[HSE06] wurtzite Zn0.67Mg0.33O with Al on 4.17% of the cation sites and compensating vacancies on 2.08% of the cation sites, stress-free, one quasi-random Zn29Mg16Al2O48 cell, single domain (remark: the same calculation in r2SCAN+rVV10 missed its lab check): piezoelectric modulus d33 = 13.1 pm/V, piezoelectric modulus d31 = -5.8 pm/V, piezoelectric modulus d15 = -8.9 pm/V, d33,f of a substrate-clamped film along the c axis = 7.19 pm/V